First-principles data

GGA-PBEsol run on 2H-WSe2 (P63/mmc), Mo on W's site next to P on Se's site, 2H polytype, at the measured lattice, charge -1, Cs symmetry finished: mean separation of the defect's phosphorus atom from 2 neighbouring tungsten atoms = 2.438 angstrom